Calculated properties

HSE06+D3 predicts that TeO2 in C2/c, #15 (+4.5% [100]/[010] shear strain) has a hole effective mass (harmonic mean over directions) of 1.025 m0, an elastic strain energy of 1.491 meV/atom and a shear stress component of 0.689 GPa. r2SCAN+rVV10+SOC predicts that Mo6SnSi in P4/mmm, #123 has a formation enthalpy of 0.10 eV/atom. MS-PBEl predicts that H4MnO2F2 in C2/m, #12 has a magnetic moment per atom of 0.56 μ_B/atom. r2SCAN-L predicts that PbHgTe2 in C2/m, #12 (remark: doubtful: it includes the strain energy of another functional's geometry) has a formation enthalpy of -0.23 eV/atom. PBEsol+SOC gives cubic Co3Se4 a mean density of states in a window of roughly ±0.4 eV centred on EF of 0.730 states/eV per atom. r²SCAN predicts that Hf2CoNiSi4 in Pm has a mean Hf-site bond distance (CN = 16) of 2.990 Å. r²SCAN predicts that Au2GaSn2 in Cmc21 has a lattice constant a of 4.295 Å, a lattice parameter b of 13.02 Å, a length of lattice vector c of 8.616 Å, a mass density of 9.666 g/cc, an average nearest-neighbor distance of 2.685 Å and a shortest Ga–neighbor distance in the first coordination shell of 2.629 Å. r²SCAN predicts that D022 NbAl3 (+0.75% [100]/[001] shear strain) has an average nearest-neighbor distance of 2.710 Å, a shortest Al–neighbor distance in the first coordination shell of 2.709 Å and a longest center-to-vertex distance in the Al coordination polyhedron of 2.888 Å. WC predicts that TlPbI3 in Cmcm (+3.6% biaxial strain in the (001) plane) has a calculated lowest direct band-gap energy E_dir of 1.926 eV. Measurements on unstrained TlPbI3 (Cmcm) find a band gap of 2.3 eV. SCAN+rVV10 predicts that Nb2MoRu in P4/mmm, #123 has a mean density of states in a window of roughly ±0.2 eV centred on EF of 0.401 states/eV per atom. rev-vdW-DF2 gives Ti2Zr2S7Se in P3m1, #156 (cell parameters taken from Hf2Zr2S7Se) a median optical excitation energy of 2.212 eV. vdW-DF2 gives Al4InP2Sb3 in Imm2, #44 (uniaxial strain ∥ [001]: +0.75%) an elastic strain energy of 0.283 meV/atom and a uniaxial stress σ (positive in tension) of 0.426 GPa. SevenNet-0 (machine-learned potential) gives Cr2WCo5 in Cmmm, #65 (remark: without LO-TO splitting) an ω_max(Γ) of 255 cm^-1. PBEsol+DMFT gives Mn2SeTe in Pmmn, #59 (remark: not the ground state) a largest lasting magnetic moment of any d shell in the paramagnetic regime of 4.418 μ_B and a maximum instantaneous local moment of a d shell of 4.465 μ_B. GGA-PBEsol predicts that Y3Ru2In in P4/mmm (-1% uniaxial strain along [100]) has a mean density of states in a window of roughly ±0.2 eV centred on EF of 0.531 states/eV per atom, an elastic strain energy of 0.718 meV/atom and a uniaxial stress σ (positive in tension) of -1.129 GPa. HSE06+D3(BJ) gives C4H8N10O8 in P-1, #2 ((010) biaxial strain, ε = -0.8%) a calculated lowest direct band-gap energy E_dir of 3.771 eV.